CdSnSb2 (Pmc21); r2SCAN+rVV10; volume per atom: 34.4 Å³/atom
D03 Cu3Sb; r2SCAN+rVV10; volume per atom: 14.5 Å³/atom